At the r2SCAN+rVV10 level, a (21̄1̄3)-oriented surface of I₆PtSn (#148) shows a surface energy of 0.3 J m⁻².

At the r²SCAN level, a (111̄)-oriented surface of Lu₈O₁₁ (#9) shows a surface energy of 1.3 J m⁻².

At the r2SCAN+rVV10 level, a (010)-oriented surface of Cs₃S₄Sb (#62) shows a surface energy of 0.3 J m⁻².

According to r²SCAN, a (101)-oriented surface of Bi₂InO₇Ta (#74) (remark: perhaps lowered by a distortion) has a surface energy of 0.8 J m⁻².

According to r²SCAN, the (01-13) surface of Ni25Si9 (P-3) (no spin) has a surface energy of 2.3 J m⁻².

At the r²SCAN level, a (211)-oriented surface of ordered K₀.₅Na₀.₅TaO₃ (#225) shows a surface energy of 1.1 J m⁻².

According to r²SCAN, a (001)-oriented surface of Ba₁₆HgO₂₄Pt₇ (#65) has a surface energy of 0.5 J m⁻².

According to r²SCAN, a (102)-oriented surface of Ba₃Cu₂F₄Se₂ (#139) has a surface energy of 0.5 J m⁻².

According to r²SCAN, a (303̄1)-oriented surface of Co₃NdSi₂ (#191) (spin-unpolarized) has a surface energy of 2.1 J m⁻².

According to r2SCAN+rVV10, a (105)-oriented surface of As₄Ba₄O₃Zn₅ (#119) has a surface energy of 0.8 J m⁻².

At the r²SCAN level, a (001)-oriented surface of K₂S₃Sn (#62) shows a surface energy of 0.2 J m⁻².

At the r2SCAN+U level, a (011)-oriented surface of Ni₄O₆Pt (#70) shows a surface energy of 1.4 J m⁻².

At the r2SCAN+rVV10 level, the (001) surface of PdBi2 (I4/mmm) shows a surface energy of 0.4 J m⁻².

At the r²SCAN level, a (110)-oriented surface of wolframite-type O₄ScTa (#13) shows a surface energy of 1.4 J m⁻².

At the r2SCAN+rVV10 level, a (321)-oriented surface of Ga₄In₄S₁₇Zn₅ (#82) shows a surface energy of 0.7 J m⁻².

At the r²SCAN level, a (110)-oriented surface of Al₂GeMgP₄ (#31) shows a surface energy of 0.8 J m⁻².

According to r²SCAN, a (112)-oriented surface of Ga₂SiTa (#139) has a surface energy of 0.3 J m⁻².

According to r²SCAN, the (001) surface of Nb4MoGe5Sb5 (P4/nmm) (another cut) has a surface energy of 0.9 J m⁻².

According to r2SCAN+rVV10, a (131)-oriented surface of Mg₃N₆Te₂ (#12) (remark: may be polar) has a surface energy of 0.9 J m⁻².

According to r2SCAN+rVV10, the (01-12) surface of CsCa2NH2 (P-3m1) has a surface energy of 0.4 J m⁻².

At the r²SCAN level, a (001)-oriented surface of ClHoO₄W (#129) shows a surface energy of 0.3 J m⁻².

At the r²SCAN level, a (110)-oriented surface of ordered Ba₀.₂₅Sr₀.₇₅BeF₄ (#6) shows a surface energy of 0.5 J m⁻².

According to r²SCAN, a (0001)-oriented surface of Au₂C₂Ta₃ (#164) has a surface energy of 1.1 J m⁻².

According to r2SCAN+U, the (111) surface of Sr3FeGaO6 (Cmcm) has a surface energy of 0.9 J m⁻².

According to r²SCAN, a (010)-oriented surface of Ba₂BrP₇ (#11) has a surface energy of 0.3 J m⁻².

At the r2SCAN+D4 level, a (011̄2)-oriented surface of GeH₂Si₄ (#164) shows a surface energy of 1.1 J m⁻².

At the r²SCAN level, a (100)-oriented surface of HfRh₂Sn (#139) shows a surface energy of 1.8 J m⁻².

At the r²SCAN level, a (100)-oriented surface of IPS₂Zn₄ (#82) shows a surface energy of 0.8 J m⁻².

According to r2SCAN+rVV10, the (12-30) surface of TlW3Te3 (P63/m) has a surface energy of 0.3 J m⁻².

According to r²SCAN, a (302̄)-oriented surface of Cr₃Ir₂KS₈ (#12) (remark: perhaps lowered by a distortion) has a surface energy of 0.7 J m⁻².

According to r²SCAN, a (101̄4)-oriented surface of double perovskite GeLa₂MgO₆ has a surface energy of 1.2 J m⁻².

According to r²SCAN, a (303̄1)-oriented surface of AgPd₃Sn₄ (#194) has a surface energy of 1.0 J m⁻².